First-principles data

| formula | symmetry | case | functional | result |
|---|---|---|---|---|
| PbSi2 | C2/m | -0.8% biaxial strain in the (001) plane | DFT (PBE) | maximum distance from Pb to its first-shell neighbors 2.970 angstrom; lattice strain perpendicular to the (001) planes 0.612 % |
| Ca2ZnGe | Fmmm | - | SevenNet-l3i5 (machine-learned potential) | volume 24 Å^3/atom |